DFT results

Q: What does r2SCAN+SOC give for rocksalt HfN (r2SCAN-relaxed structure)?
A: The ρ₀λ product (constant mean free path approximation) is 6.76 ×10⁻¹⁶ Ω m².